DFT results

Formula	Space group	System	Functional	Near-Fermi-level density of states (DOS, window half-width ≈ 0.4 eV) [states/eV per atom]	Spin polarization ratio near the Fermi energy [%]	Total magnetic moment per cell [Bohr magnetons]	Maximum site-projected spin moment [Bohr magnetons]
Hf3V2Se9Te	P3m1	bismuth replacing vanadium (next to 6 Se), on 1 of 6 sublattice sites	rVV10	0.397	58.76	4.504	1.344